NbRu4Al (F-43m)
functional: HSE06
remark: without LO-TO splitting
highest-frequency Γ mode without LO–TO splitting: 347 cm-1

NaLiZnSe2 (P3m1)
functional: SevenNet-0+D3(BJ) (machine-learned potential)
remark: without LO-TO splitting
highest-frequency Γ mode without LO–TO splitting: 339 cm-1

Ba6SnO8 (Fm-3m)
functional: PBEsol
remark: without LO-TO splitting
highest-frequency Γ mode without LO–TO splitting: 458 cm-1

RuIn2 (Fddd)
functional: MACE-MPA-0 (machine-learned potential)
remark: without LO-TO splitting
highest-frequency Γ mode without LO–TO splitting: 176 cm-1